According to r2SCAN meta-GGA, Sn substituting for Ge (next to 3 Ir) in Mg4IrPdGe2 (P-6m2) (25% Sn) has a length of lattice vector a of 4.406 Å, a c of 8.590 Å, an avg. dopant–NN distance (3 neighbors) of 2.544 Å and a relative change in mean atomic volume of 3.165 %.

At the SG4 level, N6NbTa4V (#174) shows a density of states within about 0.4 eV of the Fermi energy of 0.183 states/eV per atom.